bare W(110) surface, reaction [S]* + TaCl5 → Cl* + [S]TaCl4* at a full inhibitor layer of butanethiol (bound by BuSH → C4H9* + S* + ½ H2; 2.7 per nm²), slab cell with a surface area of 1.48 nm² / r²SCAN+rVV10 (remark: an unconfirmed saddle) / QTAIM charge of the reacting W atom at the transition state 0.31 e / QTAIM charge of the reacting S atom at the transition state -1.03 e / QTAIM charge of the reacting Ta atom at the transition state 2.37 e / QTAIM charge of the reacting Cl atom at the transition state -0.62 e